Within r2SCAN, SrCu(SeO3)2 (C2/c) is found to have a shear modulus of elasticity of 22.8 GPa, a Young's modulus of 59.5 GPa, a negative ratio of transverse to axial strain of 0.30, a crystallographic density D_x of 4.39 g/cc, a bulk modulus of 45.3 GPa and a universal anisotropy index A^U of 1.8.
Within r2SCAN+rVV10, Cu2SbSe3 (C2/m, monoclinic) is found to have a V_zz(Sb) of -4.47 ×10²¹ V/m², an EFG asymmetry (Sb) of 0.42, a modulus of the antimony nuclear quadrupole coupling e²Qq/h of 58.7 MHz and a highest pure quadrupole resonance frequency of antimony of 17.0 MHz.